DFT results

Q: What does HSE06+D3 give for Nb2Mo2O11 in R-3m?
A: The electron band mass is 0.67 mₑ.

Task: estimate the PBEsol result for ordered CsMg0.5Zn0.5TlF4 in Amm2.
Answer: electron band mass 0.59 mₑ

Q: What does LDA give for CdK2S4Sn in C2?
A: The electron band mass is 0.31 mₑ.

Q: What does PBEsol give for In2GaP2Sb in Imm2?
A: The electron band mass is 0.03 mₑ.

Task: estimate the SCAN+rVV10 result for LiSe2V in R3m.
Answer: electron band mass 0.99 mₑ

Task: estimate the r2SCAN result for Na3CuHg2Ge2S8 in C2.
Answer: electron band mass 0.19 mₑ

Q: What does TASK give for BaOSb2Sr3 in I4mm?
A: The electron band mass is 0.27 mₑ.

Q: What does rev-vdW-DF2 give for MgPb4Se5 in C2/m?
A: The electron band mass is 0.20 mₑ.

Task: estimate the r2SCAN+D3(BJ)-ATM result for ordered CaSn0.5Si0.5O3 in C2/m.
Answer: electron band mass 0.43 mₑ

Q: What does HSE06 give for Mg3SeTe2 in Immm (remark: doubtful)?
A: The electron band mass is 0.24 mₑ.

Q: What does TASK give for AlMnPtTi in F-43m?
A: The electron band mass is 0.89 mₑ.

Task: estimate the r2SCAN+D3(BJ) result for a nanosheet of I2O2Sr2Zn in I4/mmm (2L).
Answer: electron band mass 0.39 mₑ